Simulation summary

Formula & Space group & Case & Method & Remark & Result \\
\hline
wurtzite AlN & P63mc & Na on Al's site, charge -1, spin 1/2, about Cs symmetry, nucleus: Al with 4 N at 1.81 to 1.91 Å, 5.12 Å from the atom with the most spin, mean of 2 alike & HSE06 & the isotropic part lacks core polarization & principal ²⁷Al hyperfine value (smallest in size) -0.88 MHz; principal ²⁷Al hyperfine value (middle in size) -1.78 MHz; principal ²⁷Al hyperfine value (largest in size) -1.84 MHz \\
beta-Si$_3$N$_4$ & - & Ti$_\text{Si}$–V$_\text{N}$ pair, charge +3, on the N site with 3 Si at 1.73 Å, atom: Si with 3 N at 1.66 Å, 2.4 Å from the defect & r2SCAN ΔSCF & such values missed their lab check; the frozen core may make Si's shifts 10 to 20% too large & core-level Si 2p binding-energy shift (relative to the perfect crystal) 2.06 eV; initial-state part of the Si 2p shift (relative to the perfect crystal) 2.16 eV; final-state (screening) part of the Si 2p shift (relative to the perfect crystal) -0.10 eV \\
bare (110) surface of NiAl & - & ordered monolayer of the phosphonic acid C10H6F17O3P (R-PO(OH)2 → RPO3* + H2, R = 1H,1H,2H,2H-perfluorodecyl), 3.46 molecules/nm², 2 per cell & rev-vdW-DF2 & this kind of calculation missed its lab check; such tilts were far too large & mean tilt of the tails from the surface normal 36 degrees \\
surface reaction (CH3)2NNH2* → N(CH3)2* + NH2* on Mo(110) precovered with 2.3 (EtCp)/nm² & - & simulation cell of 1.75 nm² in the surface plane & RPBE//rev-vdW-DF2 & any barrier to entering the layer is left out & energy of the transition state relative to the gas-phase reactant 1.26 eV \\